SrPtO3 in P6322 | DFT (r2SCAN) | low-frequency dielectric constant: 9
C5 Si4 Ti1 in I-4, #82, under biaxial strain of +3.6% in the (001) plane, other dimensions fixed | DFT (r2SCAN) | low-frequency dielectric constant: 14
SrAl2Te4 in P4/nbm | DFT (r2SCAN) | low-frequency dielectric constant: 10
Al1 Lu1 O6 Y2 in R-3, #148, biaxially strained by +1% in the (10-10) plane | DFT (PBEsol) | low-frequency dielectric constant: 18